| Formula | Symmetry | Case | Method | Remark | Result | measured |
|---|---|---|---|---|---|---|
| K3W4O12 | Im-3m | at 4 GPa | r²SCAN | - | average volume per atom 12.2 Å^3/atom | - |
| GaInAsBi | No. 160 | - | LDA | doubtful | Hill shear modulus 24.01 GPa; Young's modulus (Voigt–Reuss–Hill average) 62.32 GPa; c11 86.92 GPa; c12 36.93 GPa; c13 29.13 GPa; c33 98.67 GPa | - |
| Mg2CdZnO4 | P4/mmm | -1.5% biaxial strain in the (100) plane | PW91 | - | average volume per atom 10.9 Å^3/atom | - |
| intermetallic Zr2Fe3Ga | No. 194 | - | revTPSS | - | near-Fermi-level density of states (DOS, window half-width ≈ 0.4 eV) 0.693 states/eV per atom; near-EF spin polarization -1.34 %; maximum spin magnetic moment on a single atom 1.671 μ_B | - |
| hafnium vanadium sulfide (HfVS4) | No. 12 | spins alternating (010) planes | PBE+D3(BJ) | - | average volume per atom 19.0 Å^3/atom | - |
| intermetallic Ru2Ir2Cu3Al7 | No. 99 | +2.4% biaxial strain in the (100) plane, other dimensions held | PBE | - | mean nearest-neighbour (NN) spacing 2.610 Å; shortest bond length from Ir to its first coordination sphere 2.592 Å; maximum distance from Ir to its first-shell neighbors 3.092 Å | - |
| Co2Ge (dicobalt germanide) | No. 62 | -2% biaxial strain in the (010) plane | vdW-DF2 | - | near-Fermi-level density of states (DOS, window half-width ≈ 0.4 eV) 0.956 states/eV per atom; near-EF spin polarization -21.07 %; maximum spin magnetic moment on a single atom 0.640 μ_B | - |
| GeSiO3 | - | atomically thin sheet | r²SCAN | - | CBM depth below vacuum 1.42 eV | - |
| wurtzite MgO | P63mc | - | PBEsol | doubtful: it includes the strain energy of another functional's geometry | total energy with respect to the NaCl-type structure 116.0 meV per atom | - |
| alpha-quartz silica | No. 154 | at 1.5 GPa | GLLB-SC | - | calculated band gap 10.06 eV | SiO2 (hexagonal, P3121) at ambient pressure: band gap = 8.9 eV (direct) |
| CoFe | P-6m2 | -1.5% biaxial strain in the (0001) plane | PBE | - | magnetic moment 2.02 μ_B/atom | unstrained CoFe (phase not stated): saturation moment per atom = 2.4 μB (293 K) |
| zirconium molybdenum cobalt silicide (ZrMoCoSi2) | No. 119 | - | LAK | - | near-Fermi-level density of states (DOS, window half-width ≈ 0.2 eV) 0.627 states/eV per atom; near-EF spin polarization 10.55 %; maximum spin magnetic moment on a single atom 1.660 μ_B | - |